Formula, Symmetry, System, Theory, Remark, Result
"thermal ALD of TaSi2 on Si-terminated TaSi2(10-12) from TaI5, then Si3H8", -, "doses: 10 Pa for 2 s then 100 Pa for 10 s, with 5 s purges", a mean-field microkinetic model on rev-vdW-DF2 (worse than guessing on published processes), "this model missed its lab check; growth from the precursor alone may be false; whether it grows is reversed if a metal atom can join or leave the film with one halogen; saturation is unsure, as dense layers rebuild the surface; etching; that may be false, as this functional puts deposition too far uphill; the amount may depend on the film's assumed reach", net Si growth per cycle (300 °C) -0.85 atoms/nm²; net Ta growth per cycle (300 °C) -0.42 atoms/nm²; net Si growth per cycle (400 °C) -10 atoms/nm²; net Ta growth per cycle (400 °C) -5.0 atoms/nm²
amorphous HfO2 with 6.7 OH per nm², -, "(cyclopentadienyl)tris(dimethylamido)hafnium adsorbed on a full inhibitor layer of butylamine (bound by BuNH2 + OH* → C4H10N* + H2O; 4.2 per nm²), less one molecule per cell,, 1.19 nm² cell, gas at 10 Pa", transition-state theory on rev-vdW-DF2//r2SCAN+rVV10, not checked against measurements; one patch of a glass that a learned potential made; with estimated vibrations, "log10 of the equilibrium fractional coverage by the intact molecule, ignoring reactions (250 °C) -9.2"
copper (Cu), Fm-3m, "cleavage along a (111) plane doped with Au at Cu sites, Au coverage 4.52 atoms nm⁻² or 1 per 4 primitive 1×1 cells, no net cell charge, cleavage through a 2.06 Å interlayer gap", PBEsol on rescaled r2SCAN geometries, not checked against measurements, relaxed work of separation (both faces together) 2.89 J/m²
gas-phase dissociative electron attachment e⁻ + Si(NEt2)(OMe)2 → Si(OMe)2 + NEt2⁻, -, -, ωB97M-V//ωB97X-D3(BJ), not checked against measurements, thermochemical threshold energy at 0 K 1.07 eV